Calculated properties

* the reaction CH3CH(CH3)OH* → CH3CH(CH3)O* + H* on Ru(0001) precovered with 1.3 hfac per nm², 1.59 nm² cell, hfac: hexafluoroacetylacetonate: harmonic transition-state theory on r2SCAN+rVV10//rev-vdW-DF2 (remark: the same calculation in rev-vdW-DF2 missed its lab check on clean surfaces' barriers; the barrier may be too high, as the path starts above the reactants' lowest state; may be too fast, as any rise to the separated fragments isn't counted) log₁₀ of the forward rate constant kf (s⁻¹) at 200 °C 4.3, log₁₀ of the forward rate constant kf (s⁻¹) at 300 °C 5.8, log₁₀ of the forward rate constant kf (s⁻¹) at 400 °C 7.0
* h-boron nitride in P63/mmc, hexagonal, nearest-neighbor C_B–Si_B pair, at the measured lattice, charge +1, spin 1/2, about C1 symmetry, nucleus: C with 3 N at 1.34 to 1.38 Å, part of the defect, 2.66 Å from the atom with the most spin: DD-PBE0 on HSE06 geometries isotropic HFCC for ¹³C 2.33 MHz, dipolar part of the ¹³C hyperfine interaction, (A∥ − A_iso)/2 3.55 MHz, Voronoi spin population of the atom 0.031 electrons
* hafnium zirconate in Pc, monoclinic, nearest-neighbor F_O–H_i pair, at an O site coordinated by 1 Hf and 2 Zr (mean distance 2.11 Å), magnetic moment 1 μB in charge state +1 and 0 μB in charge state 0, metastable configuration in charge state +1: DFT-r2SCAN (remark: one charge is never the lowest (negative U); from an extrapolated curve; such values missed their lab check) structural relaxation energy of the q = +1 state from the atomic positions of the q = 0 state 1.39 eV, Huang–Rhys factor in charge state +1, starting from the geometry of charge state 0 40
* O-covered ZrN(100) at a coverage of 14.3 O atoms/nm², starting from the clean surface, reaction 1/2 O2(g) → O(surface), lateral cell area of 0.84 nm²: rev-vdW-DF2//r2SCAN+rVV10 (remark: not checked against measurements; a rebuilt layer, which a real surface needn't reach; the slab may be too thin) integral reaction energy at this coverage, averaged from zero coverage -3.58 eV, mean differential reaction energy over the coverage step from 9.5 per nm² to this coverage -3.02 eV
* amorphous In-Ga oxide (In:Ga = 3:1), In atom (neighbours O at 2.05, 2.11, 2.11, 2.12 and 2.47 Å; nearest metal Ga at 3.35 Å; 2.91 Å from the defect) at interstitial H (charge +1; as a hydroxyl; nearest metals Ga at 2.4 Å, In at 2.6 Å, In at 2.7 Å, In at 2.9 Å and In at 3.1 Å): DFT-r2SCAN (remark: not checked against measurements; a learned potential made the glass; without the cell's charged background, about 0.2 eV higher per unit of positive charge; with the core hole its sign may differ) In 1s binding energy shift in the initial-state approximation, relative to the In mean in the pristine film 0.11 eV, In 1s binding energy shift in the initial-state approximation, relative to the same atom without the defect 0.22 eV
* rhenium in P63/mmc, hexagonal, vacancy-mediated Os diffusion, Re-site substitutional–vacancy pair, vacancy also on the Re site: RPBE on r2SCAN geometries (remark: the same calculation in r2SCAN missed its lab check on differences between solutes) activation energy for diffusion including vacancy formation, thermal equilibrium vacancies 5.21 eV, Ea for diffusion at constant cv 2.08 eV
* Pt in fcc Ir at the Σ = 11 symmetric tilt boundary, GB plane (113), rotation axis [1-10], solute concentration at the boundary of 1 atom/0.86 nm²: DFT-r2SCAN (remark: not checked against measurements) segregation energy to the free surface, referenced to a substitutional solute in bulk Ir, most favourable site on either fracture surface (negative favours segregation) -0.77 eV
* AlMo3 in Pm-3n, cubic, Ni solute, rich limits from the elemental reference phases or the onset of spontaneous vacancy formation, neglecting secondary compound phases: optB86b-vdW on r2SCAN geometries (remark: the same calculation in r2SCAN missed its lab check; this route is in doubt) equilibrium activation energy Q for diffusion via Mo vacancies in the Mo-rich limit, measured from its lowest-energy site 6.44 eV, equilibrium activation energy for diffusion by the Mo vacancy mechanism, relative to its most stable site (Al-rich limit) 5.19 eV